Computed values

a-InGaZnO<sub>4</sub> at a low density of 4.75 g/cm³, Ga atom (bonded to 4 O; 3.99 Å from the defect) at interstitial H (charge +1; as a hydroxyl; nearest metals Ga at 2.2 Å, Zn at 2.3 Å, Zn at 2.4 Å, In at 3.1 Å and Ga at 3.1 Å) by HSE06 on r2SCAN geometries (remark: such values missed their lab check; a learned potential made the glass; includes a lasting rearrangement of the glass) → NQCC C_Q for Ga-71 -15.5 MHz